Crystal  System  Functional  Remark  net charge on the attacked Sn by Bader partitioning [e]  Bader charge on the leaving O atom [e]  net atomic charge of the molecule's Cl from Bader analysis [e]  Transferred-H Bader charge [e]
SnO<sub>2</sub> (amorphous)  reaction Sn-O + HCl → Sn-Cl + H-O of one molecule with one Sn-O bond, FS of the reaction at a single 2.05 Å bond chosen for low E<sub>TS</sub>, 5 O around the attacked Sn and 3 Sn around the leaving O, its other bonds at 106° and 126° to this one  r2SCAN+rVV10  a learned potential made the glass; other bonds change too; the molecule falls apart with no barrier; the attacked bond doesn't fully break  2.48  -1.30  -0.61  0.64